| formula | space group | case | functional | result | observed |
|---|---|---|---|---|---|
| hexagonal Al₆Ga₃Co₂Sr | P6/mmm, no. 191 | - | DFT-r2SCAN | average volume per atom 17.3 Å^3/atom | - |
| In3AsTe2I2 | P3m1 | - | r2SCAN+rVV10 | average volume per atom 36.5 Å^3/atom | - |
| rhombohedral MgCaTe₂ | R3̄m, no. 166 | - | r2SCAN+rVV10 | formation energy -1.44 eV/atom | - |
| rhombohedral In₂Li₃ | R3̄m, no. 166 | - | DFT-PBEsol | λ⟨ω²⟩ 153 meV²; logarithmic average phonon frequency ω_log 13.9 meV | - |
| tetragonal Pd₂YbGe₂ | I4/mmm, no. 139 | - | phonons alone in r2SCAN, at 300 K | r2SCAN electron mean free path at 300 K 4.6 nm | - |
| tetragonal Be₁₀P₂Se₇ | P4₂/nmc, no. 137 | - | r2SCAN+rVV10 | formation energy -0.78 eV/atom | - |
| BaAlSi | P-6m2 | - | isotropic Eliashberg theory in PBEsol | Tc (isotropic Migdal–Eliashberg) 3.6 K | - |
| triclinic ordered Rb₀.₅Na₀.₅PO₃ | P1, no. 1 | - | r2SCAN+rVV10 | formation energy -2.43 eV/atom | - |
| trigonal ScLiTe₂ | P3̄m1, no. 164 | - | HSE06, on the structure from r2SCAN+rVV10 | ion-clamped dielectric constant from the HSE06 hybrid functional 8.79 | - |
| hexagonal MoZrP | P6̄2m, no. 189 | - | PBEsol, quasi-harmonic to first order | average linear thermal expansion coefficient at 300 K (PBEsol) 6.5 ppm/°C; average linear thermal expansion coefficient from 300 to 1000 K calculated with PBEsol 7.1 ppm/°C; mode-averaged Grüneisen parameter at 300 K calculated with the PBEsol functional 1.72 | - |
| hexagonal Pd₃SrB₂ | P6/mmm, no. 191 | wavelength: 532, thickness: 10 | PBEsol, from the optical spectrum | intraband plasma frequency 4.44 eV | - |
| α-GeSe | - | - | DFT-HSE06 | calculated band-gap energy 0.37 eV | band gap = 1.16 eV (orthorhombic) |
| orthorhombic K₃S₂ | Immm, no. 71 | - | DFT-HSE06 | calculated direct band gap 3.20 eV | - |
| monoclinic PbZnS₄C₄N₄ | C2, no. 5 | - | DFT-r2SCAN | calculated band-gap energy 3.45 eV | - |
| orthorhombic AcTeBr | Pmmn, no. 59 | - | DFT-r2SCAN | calculated Kane energy EP of the lowest direct interband transition 0.00 eV | - |
| monoclinic NaAlS₂O₈ | C2/m, no. 12 | - | DFT-r2SCAN | net spin moment 0.00 μB per atom | - |